With PBEsol, we obtain for a neutral arsenic vacancy (V_As) (site 1 of 7) in In₄GaAl₂As₇ [#8] (42-site supercell, all Δμ = 0 relative to the elemental phases) (remark: doubtful) an energy of formation of 2.85 eV.
With r2SCAN, we obtain for a neutral platinum vacancy (V_Pt) (11-fold site) in Pt₅AgSi [#123] (28-site supercell, all Δμ = 0 relative to the elemental phases) an energy of formation of 1.39 eV.
Calculations on a neutral tellurium vacancy (V_Te) (site 3 of 5) in La₄SbTe₇ [#115] (24-site supercell, all Δμ = 0 relative to the elemental phases) with rMS-RPBEl (remark: doubtful: it includes the strain energy of another functional's geometry) yield an energy of formation of 0.29 eV.
Calculations on a neutral gallium self-interstitial (Gaᵢ) in ordered In₀.₇₅Ga₀.₂₅P₀.₇₅Sb₀.₂₅ [#38] (32-site supercell, all Δμ = 0 relative to the elemental phases) with MACE-MPA-0 (machine-learned potential) yield an energy of formation of 1.85 eV.
With r²SCAN+D3(BJ)-ATM, we obtain for a neutral interstitial lithium atom (Liᵢ) in ordered Sc₀.₅In₀.₅N [#15] (32-site supercell, all Δμ = 0 relative to the elemental phases) an energy of formation of 3.27 eV.
With LDA, we obtain for neutral indium on the aluminum site (In_Al) (next to 3 P and 1 Sb) in ordered In₀.₅Al₀.₅P₀.₅Sb₀.₅ [#160] (32-site supercell, all Δμ = 0 relative to the elemental phases) (remark: doubtful: it includes the strain energy of another functional's geometry) an energy of formation of 0.10 eV.
With r2SCAN, we obtain for a neutral barium vacancy (V_Ba) in LiBaBi [#129] (24-site supercell, all Δμ = 0 relative to the elemental phases) (remark: doubtful) an energy of formation of 3.48 eV.
Calculations on a neutral silicon self-interstitial (Siᵢ) in CuRhSiS₄ [#74] (56-site supercell, all Δμ = 0 relative to the elemental phases) with r2SCAN yield an energy of formation of 3.06 eV.